First-principles data

Calculations on ordered Sn0.25Ge0.75P (C2/m, No. 12) with PET-OMat-S (machine-learned potential) (remark: doubtful: it includes the strain energy of another functional's geometry) yield an E_mix (ref. GeP and SnP, both R-3m) of 20.38 meV per atom.